[r²SCAN+D4] GeH₂TeO₆ [P1, no. 1], (10-1) slab (remark: may be polar): γ_surf = 0.88 J/m^2
[DFT-r2SCAN] Nb₁₆Ba₅O₂₃F₂ [I4/mmm, no. 139]: Wulff-shape surface energy Σγ_hkl A_hkl/ΣA_hkl = 0.57 J/m^2, Wulff area ratio A_{hkl}/A_total for the dominant form = 70 %, equilibrium morphology flatness = 4.74, elongation ratio of the Wulff shape = 1, equilibrium morphology sphericity = 0.61, formation energy of a 5 nm nanoparticle = -2.587 eV per atom
[DFT-r2SCAN] SnPtCoMn [F-43m, no. 216]: shear elastic modulus = 60 GPa, elastic modulus (E) = 160 GPa
[r²SCAN+rVV10] SnInNaTeSe₆ [C2, no. 5]: calculated smallest direct band-gap energy E_g,dir = 1.43 eV
[DFT-r2SCAN] Zr₃PS₄ [R-3m, no. 166]: density = 4.01 g/cm3, E_hull (compound itself excluded from the hull) = 123 meV atom⁻¹, cohesive energy (E_coh) = 5.65 eV per atom, electronic DOS g(E_F) = 0.32 per eV per atom
[DFT-r2SCAN] Lu3C2 [C2/m], (20-1) surface: γ_surf = 1.14 J/m^2
[DFT-r2SCAN] AlSiCN [Pca2₁, no. 29]: atomic volume = 10.4 Å³ per atom
[r²SCAN0] SnCa₈Ba₇O₁₆ [Pmc2₁, no. 26]: total magnetic moment per atom = 0.00 μB/atom
[DFT-r2SCAN] MgNi2Pt9Zn4 [Pmmm], (101) surface (remark: on the MgNiPt5Zn side of (101), O next to Mg, H to Pt): dissociation barrier of adsorbed H₂O (r2SCAN) = 0.79 eV, energy of the H₂O dissociation transition state with the r2SCAN functional = -0.01 eV
[r²SCAN+rVV10] MgHg2Cd8TcS12 [P1]: atomic volume = 24.8 Å³ per atom
[r²SCAN+rVV10] ZrBa₄Li₃Si₄ [P-42m, no. 111]: density = 3.85 g/cm3, E_hull (compound itself excluded from the hull) = 71 meV atom⁻¹, cohesive energy (E_coh) = 3.69 eV per atom, electronic DOS g(E_F) = 0.62 per eV per atom
[DFT-r2SCAN] AgMg6GaSe8 [F-43m]: total magnetic moment per atom = 0.00 μB/atom